When a C atom (bonded to 3 H and Ga, and to Hf of the surface) of intact adsorbed GaMe3 on am-HfO2 with a surface F concentration of 6.7 at./nm² (coverage 0.84 per nm²) is calculated with r2SCAN on r2SCAN+rVV10 geometries (remark: one small patch, and a learned potential made the glass; the surface is metastable, as it has a lower form), the atoms-in-molecules (AIM) charge on C in the ground state is -0.49 e, the QTAIM charge of C in the presence of the core hole, including the hole's charge is -1.24 e and the change in adsorbate Bader electron population from the ground state to the core-hole state (overestimates electron transfer) is 0.15. We ran r2SCAN on r2SCAN+rVV10 geometries on a C atom (in a molecule with no bond to the surface; bonded to 3 H and O; 7.3 Å above the adsorbate-free surface's top heavy atom) of intact adsorbed Hf(OMe)4 on Ru(0001), with a full layer of H in fcc hollows (coverage 0.99 per nm²) (remark: the hole is probably overscreened in this small cell; a charge-transfer final state, so the main line may lie higher) and found that its QTAIM charge of C in the presence of the core hole, including the hole's charge is -0.61 e and its change in adsorbate Bader electron population from the ground state to the core-hole state (overestimates electron transfer) is 0.64. We ran r2SCAN on r2SCAN+rVV10 geometries on a C atom (in C10H24N3O3W; bonded to N and 3 C; one of 2 alike) of the adsorbed product of the step O-W(NtBu)2(NMe2)* + O3 → O-W(NtBu)2(NMeCH2-OOOH)* (earlier: W(NtBu)2(NMe2)2 binds at O-H and loses NMe2 as HNMe2) on α-cristobalite SiO2(101) with 4.9 single silanols per nm² (coverage 0.61 per nm²) (remark: the product may have lower forms) and found that its atoms-in-molecules (AIM) charge on C in the ground state is 0.42 e, its QTAIM charge of C in the presence of the core hole, including the hole's charge is -0.70 e, its change in adsorbate Bader electron population from the ground state to the core-hole state (overestimates electron transfer) is 0.10 and its spread of initial-state C 1s binding-energy shifts over like sites (maximum minus minimum) is 0.06 eV. When a C atom (bonded to 3 H and C; one of 4 alike) of intact adsorbed Hf(NEtMe)4 on Si(100)(2×1) with 0.5 ML OH and 0.5 ML H paired on each dimer, with OH confined to one side of the row (coverage 0.42 per nm²) is calculated with r2SCAN on r2SCAN+rVV10 geometries (remark: the surface is metastable, as it has a lower form; at best metastable, as a reacted form is lower), the atoms-in-molecules (AIM) charge on C in the ground state is 0.01 e, the QTAIM charge of C in the presence of the core hole, including the hole's charge is -1.10 e, the change in adsorbate Bader electron population from the ground state to the core-hole state (overestimates electron transfer) is 0.07 and the spread of initial-state C 1s binding-energy shifts over like sites (maximum minus minimum) is 0.18 eV.